Calculated properties

Within DFT (r2SCAN), the (130) surface of PtB in Cmcm is found to have a surface energy of 0.21 J/m2. Within DFT (r2SCAN), the (001) surface of BaCu in Pnma (remark: perhaps lowered by a distortion) is found to have a surface energy of 0.50 J/m2.